{"compound": "CHCHCH* → C₂H₂* + CH* on the Ni/Si-terminated NiSi(010) surface (b < a < c)", "method": "r2SCAN+rVV10//rev-vdW-DF2", "remark": "not checked against measurements", "reaction energy (each species adsorbed separately) [eV]": -0.22}
{"compound": "Si(100)(2×1) with two H atoms per dimer (one on each Si)", "system": "etch step (*Si)2(*SiH)SiBr + Br2(g) → (*Si)2SiBr2 + *SiHBr (Br2 breaking the Si-Si dimer bond), 1.18 nm² surface cell", "method": "HSE06-D3(BJ)//r2SCAN+rVV10 with a ωB97M-V cluster correction", "remark": "not checked against measurements; the molecule's second half may instead land elsewhere or escape", "reaction energy (from the separated reactants to the product) [eV]": -2.61}
{"compound": "SiCl₂F(ads) → SiClF(ads) + Cl(ads) on CoSi₂(110) with mixed Co/Si termination", "method": "RPBE//rev-vdW-DF2", "remark": "not checked against measurements", "reaction energy (each species adsorbed separately) [eV]": 0.03}
{"compound": "elementary step CHNH₂* + * → CNH₂* + H* on Pt(111)", "method": "rev-vdW-DF2", "remark": "not checked against measurements", "reaction energy (each species adsorbed separately) [eV]": -0.40}
{"compound": "decomposition of surface-bound CH₃CH₂I to surface-bound CH₃CHI and H on Mo(110) with 10.7 coadsorbed F atoms per nm²", "system": "surface cell area 1.12 nm²", "method": "RPBE//rev-vdW-DF2", "remark": "not checked against measurements; the layer rearranges into a higher form than its reference, and a lower one may exist; an adsorbed state may be short-lived; the layer has a lower arrangement that the search missed", "reaction energy (each species adsorbed separately) [eV]": 0.53}
{"compound": "splitting of chemisorbed CH₃N into adsorbed CH₃ and a nitrogen adatom on Al-terminated Ni₂Al₃(101̄1)", "method": "optB88-vdW//rev-vdW-DF2", "remark": "not checked against measurements", "reaction energy (each species adsorbed separately) [eV]": -1.22}
{"compound": "the reaction SiClI* → SiI* + Cl* on Mo/Si-terminated tetragonal MoSi2(110)", "method": "r2SCAN+rVV10//rev-vdW-DF2", "remark": "not checked against measurements", "reaction energy (each species adsorbed separately) [eV]": -0.25}
{"compound": "reaction HCHO* → CH₂* + O* on Ru(0001) precovered with 1.3 DMBD per nm²", "system": "1.59 nm² cell, dmbd: 2,3-dimethylbutadiene", "method": "RPBE//rev-vdW-DF2", "remark": "not checked against measurements", "reaction energy (each species adsorbed separately) [eV]": -1.10}
{"compound": "surface reaction CHCCCHCHO(ads) + O(ads) → CHCCCHCO(ads) + OH(ads) on Rh(100)", "method": "r2SCAN+rVV10//rev-vdW-DF2", "remark": "not checked against measurements", "reaction energy (each species adsorbed separately) [eV]": -0.48}
{"compound": "reaction AlI* + H* → Al* + HI* on Al-terminated D023-ZrAl3(110)", "method": "rev-vdW-DF2", "remark": "this method puts whole depositions too far uphill", "reaction energy (each species adsorbed separately) [eV]": 1.45}
{"compound": "reaction HfH(NH2)CpCl* → HfH(NH2)Cl* + (Cp)* on Hf/N-terminated HfN(100)", "method": "rev-vdW-DF2", "remark": "this method puts whole depositions too far uphill", "reaction energy (each species adsorbed separately) [eV]": 0.81}
{"compound": "Ge(100)(2×1) with two H atoms per dimer (one on each Ge)", "system": "etch step (*Ge)Ge(OH)3 + HF(g) → *GeH + GeF(OH)3(g) (HF breaking the last Ge-Ge back bond; once the site has reacted with 2 H2O), 1.28 nm² surface cell", "method": "rev-vdW-DF2//r2SCAN+rVV10", "remark": "not checked against measurements; may include the relief of strain in an etched pit", "reaction energy (from the separated reactants to the separated products) [eV]": 0.11, "reaction energy (from the separated reactants to the adsorbed products, before desorption) [eV]": -0.31, "desorption energy of the gaseous product [eV]": 0.41}
{"compound": "silanol-terminated SiO₂(101) in the α-cristobalite structure, αOH = 4.9 OH/nm² (single silanols only)", "system": "reaction O-Sb(NMe2)2* + H2O → O-Sb(NMe2)(OH)* + HNMe2 (co-reactant's ligand exchange; following O-H* + Sb(NMe2)3 → O-Sb(NMe2)2* + HNMe2; the grafted Sb is bonded to one O of the surface), 1.63 nm² surface cell", "method": "RPBE//r2SCAN+rVV10", "remark": "not checked against measurements; other bonds change too", "reaction energy (from the separated reactants to the separated products) [eV]": -0.67, "reaction energy (from the separated reactants to the adsorbed products, before desorption) [eV]": -0.04, "desorption energy of the gaseous product [eV]": -0.63}
{"compound": "dissociation of adsorbed NH₃ into adsorbed NH₂ and H on NH-precovered Al/Ni-terminated NiAl(110) (6.4 NH/nm²)", "system": "surface cell area 0.94 nm²", "method": "RPBE//rev-vdW-DF2", "remark": "not checked against measurements; the surface itself rearranges", "reaction energy (each species adsorbed separately) [eV]": 0.08}
{"compound": "surface reaction Zn(C₂H₅)₂(ads) + WOF₄(ads) → Zn(C₂H₅)₂F(ads) + WOF₃(ads) on W(110)", "method": "RPBE//rev-vdW-DF2", "remark": "this method puts whole depositions too far uphill; an adsorbate has partly split", "reaction energy (each species adsorbed separately) [eV]": -0.60}
{"compound": "hydroxylated α-phase Al₂O₃(0001) at 15.3 bridging OH per nm²", "system": "reaction O-H* + O-W(NtBu)2(NMe2)* → (O)2W(NtBu)2* + HNMe2 (later ligand exchange; following O-H* + W(NtBu)2(NMe2)2 → O-W(NtBu)2(NMe2)* + HNMe2; the grafted W is bonded to one O and two OH of the surface), 1.37 nm² supercell", "method": "HSE06-D3(BJ)//r2SCAN+rVV10", "remark": "not checked against measurements", "reaction energy (to the separated products, at the best site found) [eV]": 0.74, "reaction energy (to the adsorbed products, before desorption) [eV]": 0.01}